HSE06+BSE run on Al2Li2SSe3 (C2, No. 5) finished: refractive index at 589 nm with excitons = 2.408
HSE06+BSE run on MgSe (magnesium selenide) (P4/nmm, No. 129) finished: refractive index at 589 nm with excitons = 2.607 [measured: MgSe (phase not stated): refractive index = 2.48 (at 589 nm)]
HSE06+BSE run on SnSc2MgO6 (R3, No. 146), under an applied pressure of 12 GPa finished: refractive index at 589 nm with excitons = 2.091
HSE06+BSE run on SnCaSi2O7 (C2, No. 5) finished: refractive index at 589 nm with excitons = 1.826
HSE06+BSE run on Al2GaScN4 (Pm, No. 6), biaxially strained by -1.5% in the (100) plane, cell otherwise fixed finished: refractive index at 589 nm with excitons = 2.414
HSE06+BSE run on zinc aluminate spinel finished: refractive index at 589 nm with excitons = 1.833 [measured: refractive index = 1.8 (gahnite, at 589 nm, approximate value)]
HSE06+BSE run on Sn2Ge3SiN8 (R3m, No. 160) finished: refractive index at 589 nm with excitons = 2.571
HSE06+BSE run on Al6N5P (P31m), -1.2% biaxial strain in the (0001) plane finished: refractive index at 589 nm with excitons = 2.424
HSE06+BSE run on Sr2GeSiN4 (I-4, No. 82) finished: refractive index at 589 nm with excitons = 2.374
G0W0+BSE run on NbBiBa2O6 (C2/m, No. 12) finished: refractive index at 589 nm with excitons = 2.581
G0W0+BSE run on AlN (aluminum nitride) (F-43m, No. 216), [110]–[001] shear strain: +1.12% finished: refractive index at 589 nm with excitons = 2.233 [measured: unstrained AlN (P63mc): refractive index = 2.15 (at 413.3 nm)]
HSE06+BSE run on hexagonal yttria (P-3m1, No. 164), uniaxial strain ∥ [1-100]: +1.5% finished: refractive index at 589 nm with excitons = 2.171 [measured: unstrained Y2O3 (Ia-3): refractive index = 1.87 (at 5000 nm)]
HSE06+BSE run on AgPN2 (I-42d) finished: refractive index at 589 nm with excitons = 2.333
HSE06+BSE run on HfGeO4 (Pmn21) finished: refractive index at 589 nm with excitons = 2.083
HSE06+BSE run on CdSO4 (cadmium sulphate) (Cmcm, No. 63), using the MgSO4 cell parameters finished: refractive index at 589 nm with excitons = 1.791
G0W0+BSE run on Ag2BrI (P42cm) finished: refractive index at 589 nm with excitons = 2.231
HSE06+BSE run on Ga2Ge2O7 (C2/m, No. 12), using the Sc2Ge2O7 cell parameters finished: refractive index at 589 nm with excitons = 2.084
G0W0+BSE run on MgLa2GeO6 (R-3), at 20 GPa finished: refractive index at 589 nm with excitons = 2.088
HSE06+BSE run on Hf2In2O7 (C2/m, No. 12), using the Sc2Hf2O7 cell parameters finished: refractive index at 589 nm with excitons = 2.051
HSE06+BSE run on HfCdMg5O8 (Immm, No. 71) finished: refractive index at 589 nm with excitons = 1.946
HSE06+BSE run on ordered Sc0.5Al0.5N (Pmc2_1, No. 26), uniaxial ε_[010] = +1.5%, ε_⊥ = 0 finished: refractive index at 589 nm with excitons = 2.510
HSE06+BSE run on AlBN2 (P3m1, No. 156), under an applied pressure of 2 GPa finished: refractive index at 589 nm with excitons = 2.266
HSE06+BSE run on ZrBaSb2O8 (P-3m1, No. 164), using the BaZrP2O8 cell parameters finished: refractive index at 589 nm with excitons = 2.008
G0W0+BSE run on YCd2AsO6 (R3, No. 146) finished: refractive index at 589 nm with excitons = 2.101
G0W0+BSE run on Li3BrICl (Cc, No. 9) finished: refractive index at 589 nm with excitons = 1.766
HSE06+BSE run on MgAl2S4 (magnesium thioaluminate) (P-42m, No. 111) finished: refractive index at 589 nm with excitons = 2.268
HSE06+BSE run on AlIn2ScN4 (R-3m, No. 166) finished: refractive index at 589 nm with excitons = 2.793
HSE06+BSE run on SnLu2MgO6 (R-3, No. 148), using the MgLa2SnO6 cell parameters finished: refractive index at 589 nm with excitons = 2.068
HSE06+BSE run on cubic diamond (carbon), biaxially strained by +1.2% in the (110) plane finished: refractive index at 589 nm with excitons = 2.529 [measured: unstrained C (diamond, Fd-3m): refractive index = 2.42 (at 514.5 nm)]
HSE06+BSE run on AlSeCl (P3m1, No. 156) finished: refractive index at 589 nm with excitons = 2.225
HSE06+BSE run on CaBa2Se3 (P-3m1, No. 164), using the Ba2CaS3 cell parameters finished: refractive index at 589 nm with excitons = 2.716
HSE06+BSE run on zinc silicate phase II, under an applied pressure of 6 GPa finished: refractive index at 589 nm with excitons = 1.832 [measured: Zn2SiO4 (willemite, R-3) at ambient pressure: refractive index = 1.691 (at 589 nm)]